{"compound": "rhodium nickel phosphide RhNiP", "space_group": "No. 129", "system": "(1 0 0) surface plane, 8.7 Å thick layer", "method": "BEEF-vdW", "average DOS within approximately ±0.2 eV of the Fermi level [states/eV per atom]": 0.483}
{"compound": "MnHgTe2", "space_group": "R-3m", "system": "(11-20) surface, 5.7 Å film", "method": "HSE06", "average DOS within approximately ±0.2 eV of the Fermi level [states/eV per atom]": 0.349, "spin polarization around the Fermi energy [%]": 52.88, "maximum local spin moment [μB]": 4.229}
{"compound": "cerium cobalt antimonide CeCoSb2", "space_group": "No. 129", "method": "r2SCAN", "remark": "doubtful", "average DOS within approximately ±0.2 eV of the Fermi level [states/eV per atom]": 0.866, "spin polarization around the Fermi energy [%]": -49.31, "maximum local spin moment [μB]": 1.350}
{"compound": "vanadium tungsten tantalum carbide VWTaC3", "space_group": "No. 156", "system": "(11-20) surface plane, 4.6 Å thick layer", "method": "HSE06", "average DOS within approximately ±0.2 eV of the Fermi level [states/eV per atom]": 0.350}
{"compound": "Ti4NbRu5 intermetallic", "space_group": "No. 123", "method": "r²SCAN+SOC", "average DOS within approximately ±0.2 eV of the Fermi level [states/eV per atom]": 0.372}
{"compound": "Sr3In4Ge2", "space_group": "C2/m", "method": "r2SCAN", "average DOS within approximately ±0.2 eV of the Fermi level [states/eV per atom]": 0.204}
{"compound": "Fe2Co3 intermetallic", "system": "(0001) thin film, ~8 Å slab cut parallel to {111} of the cubic parent structure, with Pd occupying the outermost Co sites", "method": "PBEsol", "average DOS within approximately ±0.2 eV of the Fermi level [states/eV per atom]": 0.812, "spin polarization around the Fermi energy [%]": -73.53, "maximum local spin moment [μB]": 2.890}
{"compound": "NiLaSiN(1 0 0) slab", "space_group": "No. 129", "system": "5.7 Å thick layer", "method": "HSE06", "average DOS within approximately ±0.2 eV of the Fermi level [states/eV per atom]": 0.309}
{"compound": "TiMo intermetallic", "space_group": "No. 59", "system": "(0 1 0) surface plane, 11.0 Å thick layer", "method": "PBEsol", "average DOS within approximately ±0.2 eV of the Fermi level [states/eV per atom]": 1.253}
{"compound": "SnSi3CGe3", "space_group": "No. 160", "method": "LDA", "average DOS within approximately ±0.2 eV of the Fermi level [states/eV per atom]": 0.026}
{"compound": "NbRh intermetallic", "space_group": "No. 123", "system": "(1 0 1) surface plane, 4.6 Å thick layer", "method": "TM", "remark": "doubtful: the cells may differ in a second way, such as a distortion that only some of them made, so their differences needn't come from the stated change", "average DOS within approximately ±0.2 eV of the Fermi level [states/eV per atom]": 1.300}
{"compound": "V2WCr3 intermetallic", "space_group": "No. 65", "system": "(1 0 0) surface plane, 6.2 Å thick layer", "method": "HSE06", "average DOS within approximately ±0.2 eV of the Fermi level [states/eV per atom]": 0.888}
{"compound": "MgAgBi intermetallic", "system": "(110) thin film, thickness ~12 Å, Cu replacing the outermost Ag atoms", "method": "optB88-vdW", "average DOS within approximately ±0.2 eV of the Fermi level [states/eV per atom]": 0.151}
{"compound": "Ca5Au4In", "space_group": "P4/mmm", "method": "TM", "average DOS within approximately ±0.2 eV of the Fermi level [states/eV per atom]": 0.594}
{"compound": "palladium nickel indium antimonide PdNi2InSb", "space_group": "No. 156", "system": "(11-20) surface plane, 4.2 Å thick layer", "method": "HSE06", "remark": "doubtful", "average DOS within approximately ±0.2 eV of the Fermi level [states/eV per atom]": 0.554}
{"compound": "lanthanum tin selenide LaSnSe", "space_group": "No. 129", "method": "BEEF-vdW", "average DOS within approximately ±0.2 eV of the Fermi level [states/eV per atom]": 0.496}
{"compound": "YRuCo2Ga4 intermetallic", "space_group": "No. 166", "system": "(10-10) surface plane, 3.5 Å thick layer", "method": "HSE06", "average DOS within approximately ±0.2 eV of the Fermi level [states/eV per atom]": 0.350, "spin polarization around the Fermi energy [%]": 4.05, "maximum local spin moment [μB]": 1.986}
{"compound": "SrMgZn intermetallic", "system": "(001) thin film, ~8 Å thick, indexed on the ordered crystal's axes, outermost Sr replaced by Eu", "method": "HSE06", "average DOS within approximately ±0.2 eV of the Fermi level [states/eV per atom]": 0.662, "spin polarization around the Fermi energy [%]": -11.99, "maximum local spin moment [μB]": 7.037}
{"compound": "tantalum cobalt silicide Ta2CoSi2", "space_group": "No. 12", "system": "(1 0 0) surface plane, 16.8 Å thick layer", "method": "HSE06", "average DOS within approximately ±0.2 eV of the Fermi level [states/eV per atom]": 0.324}
{"compound": "BaYBi intermetallic", "space_group": "No. 139", "method": "GAM", "average DOS within approximately ±0.2 eV of the Fermi level [states/eV per atom]": 1.471}
{"compound": "Ti3RuZn2", "system": "(101) film, about 9 Å thick ({310} on the underlying cubic axes), with Nb for the outermost Ti", "method": "PBEsol", "average DOS within approximately ±0.2 eV of the Fermi level [states/eV per atom]": 0.810, "spin polarization around the Fermi energy [%]": -4.28, "maximum local spin moment [μB]": 0.503}
{"compound": "scandium manganese germanide ScMnGe", "space_group": "No. 129", "system": "(1 0 0) surface plane, 9.5 Å thick layer", "method": "PBEsol", "average DOS within approximately ±0.2 eV of the Fermi level [states/eV per atom]": 0.856, "spin polarization around the Fermi energy [%]": -21.09, "maximum local spin moment [μB]": 2.693}
{"compound": "VIr3", "space_group": "P63/mmc", "system": "(10-10) surface, 9.4 Å film", "method": "r2SCAN", "average DOS within approximately ±0.2 eV of the Fermi level [states/eV per atom]": 0.695}
{"compound": "copper phosphide Cu2P", "space_group": "No. 225", "method": "HSE06", "average DOS within approximately ±0.2 eV of the Fermi level [states/eV per atom]": 0.319, "mean Fermi velocity ⟨v_F⟩ [10⁵ m/s]": 9.465}
{"compound": "Ta2W", "system": "(110) film, about 9 Å thick ({611} on the underlying cubic axes)", "method": "r2SCAN", "average DOS within approximately ±0.2 eV of the Fermi level [states/eV per atom]": 0.895}
{"compound": "LaY2Cu intermetallic", "space_group": "No. 123", "system": "(1 1 0) surface plane, 4.9 Å thick layer", "method": "PBEsol", "average DOS within approximately ±0.2 eV of the Fermi level [states/eV per atom]": 1.108}
{"compound": "scandium chromium carbide Sc2CrC2", "space_group": "No. 12", "method": "PBEsol", "average DOS within approximately ±0.2 eV of the Fermi level [states/eV per atom]": 0.629, "Hill shear modulus [GPa]": 82.92, "Hill-averaged Young's modulus [GPa]": 207.7, "Voigt-Reuss-Hill Poisson ratio ν_VRH": 0.253, "isotropic aggregate V_P [km s⁻¹]": 7.684, "polycrystalline transverse sound velocity [km s⁻¹]": 4.421}
{"compound": "SrNi2Ga2", "system": "(101) film, about 12 Å thick (on the ordered crystal's own axes), with Si for the outermost Ga", "method": "HSE06", "average DOS within approximately ±0.2 eV of the Fermi level [states/eV per atom]": 0.302}
{"compound": "CoNiSn4 intermetallic", "space_group": "No. 166", "system": "(11-20) surface plane, 6.5 Å thick layer", "method": "r²SCAN+rVV10", "remark": "doubtful", "average DOS within approximately ±0.2 eV of the Fermi level [states/eV per atom]": 0.689}
{"compound": "ZrIr2 intermetallic", "space_group": "No. 141", "system": "(0 0 1) surface plane, 18.5 Å thick layer", "method": "HISS", "average DOS within approximately ±0.2 eV of the Fermi level [states/eV per atom]": 0.513}
{"compound": "FeIr5 intermetallic", "space_group": "No. 8", "system": "(0 1 0) surface plane, 5.4 Å thick layer", "method": "LDA", "average DOS within approximately ±0.2 eV of the Fermi level [states/eV per atom]": 1.504, "spin polarization around the Fermi energy [%]": 2.09, "maximum local spin moment [μB]": 2.915}
{"compound": "Sc2PdCu2 intermetallic", "space_group": "No. 139", "system": "(1 1 0) surface plane, 11.6 Å thick layer", "method": "PBEsol", "average DOS within approximately ±0.2 eV of the Fermi level [states/eV per atom]": 0.600}